Simulation summary

Compound, Symmetry, System, Theory, Remark, Result
brannerite-type O6V2Zn, -, (111) surface, DFT-r2SCAN, -, E_surf 0.7 J/m2
Li4Ca3P4, Immm, -, DFT-HSE06, -, computed Eg^dir 0.80 eV
Al8CoY2, P4/mmm, "wavelength: 633, thickness: 10", DFT-r2SCAN, -, "b* color value (+ yellow, − blue) 1; metric chroma (C*) 1; solar absorption efficiency of a flat surface 43 %; light transmittance τv of a layer of thickness 10 nm under daylight illumination 17 %; spectral width of the hyperbolic region 0.00 eV; difference in %R between polarizations (λ = 633 nm) 4 points"
α-O8P2Sr3, -, "gap: HSE06, wavelength: 589, thickness: 500", "r²SCAN with independent particles and HSE06's gap, at 589 nm", -, index of refraction at λ = 589 nm (if hν is below the direct bandgap) 1.72; double refraction at 589 nm (if that is longer than the direct-gap wavelength) 0.005
FeNbTe3, P21/m, -, DFT-HSE06, -, computed VBM–CBM gap 0.3 eV
O2SeTb2, P-3m1, -, an optimally tuned hybrid (PBE-based), 4f levels left out, computed smallest vertical gap minus fundamental gap at the optimally tuned hybrid level 0.23 eV; tuned short-range exact-exchange admixture 36.2 %; WF spread Ω for the orbital used to tune the hybrid 2.47 Å²
zinc-blende GeSi, -, -, DFT-r2SCAN, -, calculated density 3.92 g/cm^3; energy relative to the most stable decomposition products 13 meV/atom; crystal binding energy relative to isolated atoms 4.26 eV atom⁻¹
As2Ge, Pbam, -, r²SCAN+D4, -, maximum over directions of the lattice thermal conductivity (LTC) at 300 K using r²SCAN with a dispersion correction 30.2 W/(m K)
B2C6Ca, Amm2, -, r²SCAN+rVV10, -, magnetic moment per atom 0.0 μB/atom
ThNiHg, Cmcm, -, "Meep, on r²SCAN", -, wire-grid extinction ratio (ER) at λ = 248 nm 24.3 dB; optical transmission through the wire-grid polarizer (WGP) at 248 nm 49 %
Cu2Ge2LiY, P-3m1, -, DFT-r2SCAN, -, magnetic moment per atom 0.0 μB/atom
Sc2Se3, Pnma, -, r²SCAN+rVV10, -, rigidity modulus 35 GPa; Young's modulus 90 GPa